Calculated properties

compound & symmetry & case & functional & remark & elastic strain energy [meV per atom] \\
\hline
GeSiO4 & Cmmm & [010] axis strained uniaxially by +1% & revPBE & doubtful: it includes the strain energy of another functional's geometry & -3.335 \\